Calculated properties

GLLB-SC predicts that the indium aluminum antimonide In2AlSb3 (P3m1) has a theoretical minimum vertical band gap of 0.634 eV.

hybrid DFT (HSE06) predicts that the sodium magnesium antimonide NaMgSb (P4/nmm) has a theoretical minimum vertical band gap of 1.796 eV.

DFT (r2SCAN) gives SnSi4C5 (P3m1) a theoretical minimum vertical band gap of 2.786 eV.

GFN1-xTB (tight binding) predicts that ScB3N4 (Imm2) (at 3 GPa) has a theoretical minimum vertical band gap of 0.867 eV.